DFT results

crystal; symmetry; theory; remark; result
Ag3SnSr2; Cm; r2SCAN meta-GGA; -; "elastic constant C44 16.9 GPa; elastic constant C55 17.7 GPa; elastic constant C66 18.5 GPa; elastic constant C15 6.1 GPa; elastic constant C25 9.1 GPa; elastic constant C35 -1.8 GPa"
Ni2PdSc4; R-3m; r2SCAN meta-GGA; metallic, and in good metals electrons carry most of the heat; "B/G ratio 2.56; longitudinal acoustic velocity 5.18 km/s; speed of sound (transverse waves) 2.62 km/s; Debye velocity 2.94 km/s; Debye temperature θD 334 K; minimum lattice thermal conductivity κ_min 0.84 W/(m K)"
Ge2Ru2Yb; I4/mmm; r2SCAN meta-GGA; -; "ε2^inter(3 eV) 12; ε2^inter(5 eV) 8.5"
CoF6In; P-1; r²SCAN+U; -; "B/G ratio 1.03; longitudinal acoustic velocity 3.84 km/s; speed of sound (transverse waves) 2.50 km/s; Debye velocity 2.74 km/s; Debye temperature θD 346 K; minimum lattice thermal conductivity κ_min 0.89 W/(m K)"
H2PSeU2; P-3m1; r2SCAN meta-GGA; -; cell volume per atom 16.8 Å^3/atom
Cu3Se4Ti; P-43m; r2SCAN meta-GGA; -; "absorption cross section per unit volume of a small sphere in water from 400 to 700 nm 7.1 μm²/μm³; absorption cross section per unit volume of a small sphere in water from 700 to 1350 nm 6.3 μm²/μm³"
Ag3Ca2Ga4Zn; P-4m2; r2SCAN meta-GGA; -; "EFG tensor eigenvalue Vzz for Ca 1.19 ×10²¹ V/m²; (Vxx − Vyy)/Vzz at the Ca site 0.10; magnitude of CQ(Ca) 1.18 MHz; highest pure quadrupole resonance frequency of calcium 0.252 MHz; EFG tensor eigenvalue Vzz for Zn -0.89 ×10²¹ V/m²; (Vxx − Vyy)/Vzz at the Zn site 0.00"
B4NiTi; P6/mmm; r2SCAN meta-GGA; -; "magnitude of CQ(Ni) 16.5 MHz; highest pure quadrupole resonance frequency of nickel 8.25 MHz; EFG tensor eigenvalue Vzz for B 1.08 ×10²¹ V/m²; (Vxx − Vyy)/Vzz at the B site 0.00; magnitude of CQ(B) 1.06 MHz; highest pure quadrupole resonance frequency of boron 0.532 MHz"